First-principles data

Calculations on Si$_{38}$C$_{62}$ glass (mass density 2.567 g cm⁻³) with r2SCAN+rVV10 (remark: a learned potential made the glass; this method failed its lab check; its conductivities tend to be low) yield a Allen-Feldman thermal conductivity (100 K) of 0.467 W/(m K), a Allen-Feldman thermal conductivity (150 K) of 0.744 W/(m K), a Allen-Feldman thermal conductivity (200 K) of 0.940 W/(m K), a Allen-Feldman thermal conductivity (250 K) of 1.07 W/(m K), a Allen-Feldman thermal conductivity (400 K) of 1.27 W/(m K) and a Allen-Feldman thermal conductivity (500 K) of 1.33 W/(m K).